Within DFT (r2SCAN), Ba₃Pd₄Zn₂ (space group No. 12) is found to have a width of the hyperbolic frequency range of 0.00 eV and a mean imaginary dielectric constant ε₂ due to interband transitions at wavelengths of 800 to 2500 nm of 24.